DFT results

4H-SiC (space group P63mc), interstitial H next to interstitial O, net spin 1 μB at charge 0 and 0 μB at charge -1, in a metastable form at charge 0 by DFT-HSE06 (remark: one charge is never the lowest (negative U); such barriers missed their lab check, and real ones can be far lower) -> classical e⁻ capture barrier (CCD curve crossing, q<sub>initial</sub> = 0) 0.84 eV, Marcus barrier for electron capture in charge state 0 1.37 eV, Marcus barrier for valence-band hole capture by the -1 charge state 0.01 eV
zincblende GaAs (space group F-43m, No. 216), W<sub>i</sub> defect, total spin moment of 1 μB in the +1 charge state and 0 μB in the 0 charge state by HISS (remark: from an extrapolated curve; such barriers missed their lab check, and real ones can be far lower) -> classical barrier for hole capture at charge state 0 (configuration-coordinate diagram) 1.85 eV
wurtzite GaN (space group P6<sub>3</sub>mc, No. 186), Al<sub>Ga</sub>–H<sub>i</sub> pair, total spin moment of 1 μB in the 0 charge state and 0 μB in the -1 charge state by DD-r2SCAN (remark: one charge is never the lowest (negative U); the pair isn't bound at some charges; from an extrapolated curve; such barriers missed their lab check, and real ones can be far lower) -> classical barrier for hole capture at charge state -1 (configuration-coordinate diagram) 0.62 eV
bixbyite In2O3 (space group Ia-3), Mo on In's site next to a vacancy of In, on the In site with 6 O neighbours at a mean 2.18 Å and the In site with 6 O neighbours at a mean 2.19 Å, net spin 1 μB at charge +1 and 0 μB at charge 0 by DD-r2SCAN (remark: one charge is never the lowest (negative U); such barriers missed their lab check, and real ones can be far lower) -> classical e⁻ capture barrier (CCD curve crossing, q<sub>initial</sub> = +1) 0.09 eV, Marcus barrier for electron capture in charge state +1 0.11 eV
cassiterite (SnO<sub>2</sub>), Bi<sub>Sn</sub> defect, total spin moment of 1 μB in the 0 charge state and 0 μB in the -1 charge state by DD-r2SCAN (remark: from an extrapolated curve; such barriers missed their lab check, and real ones can be far lower) -> classical e⁻ capture barrier (CCD curve crossing, q<sub>initial</sub> = 0) 0.00 eV
ordered Hf<sub>0.5</sub>Zr<sub>0.5</sub>O<sub>2</sub> (space group Pc, No. 7), C<sub>O</sub> defect, O site, CN = 1 Hf + 2 Zr, ⟨d⟩ = 2.11 Å, M = 1 μB (q = +1) and 0 μB (q = 0), metastable geometry for q = +1 by HISS (remark: one charge is never the lowest (negative U); the host also self-traps holes; such barriers missed their lab check, and real ones can be far lower) -> classical barrier for hole capture at charge state 0 (configuration-coordinate diagram) 1.38 eV, Marcus barrier for valence-band hole capture by the 0 charge state 1.38 eV
alpha-quartz SiO2 (space group P3221), F on O's site next to Mg on Si's site, net spin 1 μB at charge 0 and 0 μB at charge -1 by DD-r2SCAN (remark: from an extrapolated curve; such barriers missed their lab check, and real ones can be far lower) -> classical barrier for hole capture at charge state -1 (configuration-coordinate diagram) 0.93 eV
θ-Al<sub>2</sub>O<sub>3</sub>, Va<sub>Al</sub> defect, Al sublattice position coordinated by 4 O atoms, mean separation 1.77 Å, total spin magnetization 1 μB (charge state -2), 0 μB (charge state -3) by DD-r2SCAN (remark: an unsure charge correction; such barriers missed their lab check, and real ones can be far lower) -> classical e⁻ capture barrier (CCD curve crossing, q<sub>initial</sub> = -2) 1.97 eV, Marcus barrier for electron capture in charge state -2 1.78 eV, Marcus barrier for valence-band hole capture by the -3 charge state 0.69 eV
HfO<sub>2</sub> (space group Pca2<sub>1</sub>, No. 29), C<sub>O</sub> defect, 4-fold Hf-coordinated O site, mean distance 2.18 Å, total magnetic moment 0 μB for q = +4 and 1 μB for q = +3, metastable configuration for q = +3 by HISS (remark: it has rearranged away from the named sites; from an extrapolated curve; such barriers missed their lab check, and real ones can be far lower) -> classical e⁻ capture barrier (CCD curve crossing, q<sub>initial</sub> = +4) 0.08 eV
rutile TiO<sub>2</sub> (space group P4<sub>2</sub>/mnm, No. 136), Re<sub>Ti</sub> defect, total spin moment of 0 μB in the +3 charge state and 1 μB in the +2 charge state by DFT-r2SCAN (remark: depends on the cell's size; the host also self-traps holes; such barriers missed their lab check, and real ones can be far lower) -> classical barrier for hole capture at charge state +2 (configuration-coordinate diagram) 0.07 eV
InGaZnO4 (space group P2/m), Sn on Ga's site next to a vacancy of In, with its cations ordered, on the In site with 6 O neighbours at a mean 2.19 Å, net spin 1 μB at charge -1 and 0 μB at charge -2 by DFT-r2SCAN (remark: the same atoms are lower as another defect; from an extrapolated curve; such barriers missed their lab check, and real ones can be far lower) -> classical barrier for hole capture at charge state -2 (configuration-coordinate diagram) 0.01 eV
Si-I, Bi<sub>Si</sub>–N<sub>i</sub> pair, total spin moment of 0 μB in the +2 charge state and 1 μB in the +1 charge state by DFT-r2SCAN (remark: one charge would lose its carrier to a band; such barriers missed their lab check, and real ones can be far lower) -> classical barrier for hole capture at charge state +1 (configuration-coordinate diagram) 0.09 eV, Marcus barrier for valence-band hole capture by the +1 charge state 0.10 eV
β-Ga<sub>2</sub>O<sub>3</sub> (space group C2/m, No. 12), C<sub>O</sub>–Va<sub>O</sub> pair, O sites with 4 Ga ligands, mean bond length 2.01 Å, and 3 Ga ligands, mean bond length 1.87 Å, net spin moment 0 μB when the charge is +2 and 1 μB when it is +1, metastable geometry at charge +1 by DFT-HSE06 (remark: one charge is never the lowest (negative U); one vibration describes it poorly; from an extrapolated curve; such barriers missed their lab check, and real ones can be far lower) -> classical e⁻ capture barrier (CCD curve crossing, q<sub>initial</sub> = +2) 0.37 eV, Marcus barrier for electron capture in charge state +2 0.20 eV
2H-AlN, Sb<sub>N</sub> defect, total spin moment of 3 μB in the +3 charge state and 2 μB in the +2 charge state by HISS (remark: the spin is unsure; such barriers missed their lab check, and real ones can be far lower) -> classical barrier for hole capture at charge state +2 (configuration-coordinate diagram) 0.10 eV, Marcus barrier for valence-band hole capture by the +2 charge state 0.08 eV
β-Si3N4 (space group P63/m), Si on N's site next to interstitial H, on the N site with 3 Si neighbours at a mean 1.74 Å, net spin 1 μB at charge +1 and 0 μB at charge 0 by DD-r2SCAN (remark: one charge is never the lowest (negative U); from an extrapolated curve; such barriers missed their lab check, and real ones can be far lower) -> classical barrier for hole capture at charge state 0 (configuration-coordinate diagram) 0.15 eV
diamond-cubic Ge (space group Fd-3m), Al on Ge's site next to In on Ge's site, net spin 1 μB at charge -1 and 0 μB at charge -2 by DD-r2SCAN (remark: the pair isn't bound at some charges; the carrier changes its orbital on the way; such barriers missed their lab check, and real ones can be far lower) -> classical e⁻ capture barrier (CCD curve crossing, q<sub>initial</sub> = -1) 0.03 eV, Marcus barrier for electron capture in charge state -1 0.05 eV, Marcus barrier for valence-band hole capture by the -2 charge state 0.15 eV
rocksalt MgO, Zr<sub>Mg</sub> defect, total spin moment of 0 μB in the +2 charge state and 1 μB in the +1 charge state by HISS (remark: the carrier changes its orbital on the way; from an extrapolated curve; such barriers missed their lab check, and real ones can be far lower) -> classical e⁻ capture barrier (CCD curve crossing, q<sub>initial</sub> = +2) 0.17 eV
wurtzite ZnO (space group P6<sub>3</sub>mc, No. 186), N<sub>O</sub>–Va<sub>Zn</sub> pair, total spin moment of 1 μB in the +2 charge state and 2 μB in the +1 charge state by HISS (remark: one charge is never the lowest (negative U); the same atoms are lower as another defect; it has rearranged away from the named sites; the carrier changes its orbital on the way; one vibration describes it poorly; from an extrapolated curve; such barriers missed their lab check, and real ones can be far lower) -> classical e⁻ capture barrier (CCD curve crossing, q<sub>initial</sub> = +2) 1.61 eV, Marcus barrier for electron capture in charge state +2 0.23 eV, classical barrier for hole capture at charge state +1 (configuration-coordinate diagram) 0.04 eV, Marcus barrier for valence-band hole capture by the +1 charge state 0.13 eV
zinc-blende InP (space group F-43m), Ti on In's site, net spin 0 μB at charge +1 and 1 μB at charge 0 by HISS (remark: such barriers missed their lab check, and real ones can be far lower) -> classical e⁻ capture barrier (CCD curve crossing, q<sub>initial</sub> = +1) 1.43 eV, Marcus barrier for electron capture in charge state +1 1.22 eV, classical barrier for hole capture at charge state 0 (configuration-coordinate diagram) 0.02 eV, Marcus barrier for valence-band hole capture by the 0 charge state 0.01 eV
rutile GeO2 (space group P42/mnm), N on O's site, net spin 1 μB at charge 0 and 0 μB at charge -1 by DD-r2SCAN (remark: such barriers missed their lab check, and real ones can be far lower) -> classical e⁻ capture barrier (CCD curve crossing, q<sub>initial</sub> = 0) 0.12 eV, Marcus barrier for electron capture in charge state 0 0.12 eV, classical barrier for hole capture at charge state -1 (configuration-coordinate diagram) 0.67 eV, Marcus barrier for valence-band hole capture by the -1 charge state 0.61 eV
C (space group Fd-3m, No. 227), N<sub>C</sub>–H<sub>i</sub> pair, total spin moment of 1 μB in the +1 charge state and 0 μB in the 0 charge state by HISS (remark: such barriers missed their lab check, and real ones can be far lower) -> classical barrier for hole capture at charge state 0 (configuration-coordinate diagram) 1.38 eV, Marcus barrier for valence-band hole capture by the 0 charge state 0.05 eV
baddeleyite (ZrO<sub>2</sub>), Sr<sub>Zr</sub> defect, spin-polarized, total moment 0 μB at charge state 0 and 1 μB at charge state -1, not the lowest-energy structure but a metastable one at charge state -1 by DD-r2SCAN (remark: one charge is never the lowest (negative U); the carrier changes its orbital on the way; one vibration describes it poorly; the host also self-traps holes; such barriers missed their lab check, and real ones can be far lower) -> classical barrier for hole capture at charge state -1 (configuration-coordinate diagram) 0.87 eV
zincblende CdTe (space group F-43m, No. 216), Nb<sub>Cd</sub> defect, total spin moment of 1 μB in the +2 charge state and 2 μB in the +1 charge state by DD-r2SCAN (remark: such barriers missed their lab check, and real ones can be far lower) -> classical e⁻ capture barrier (CCD curve crossing, q<sub>initial</sub> = +2) 1.68 eV, Marcus barrier for electron capture in charge state +2 1.78 eV, classical barrier for hole capture at charge state +1 (configuration-coordinate diagram) 0.01 eV, Marcus barrier for valence-band hole capture by the +1 charge state 0.01 eV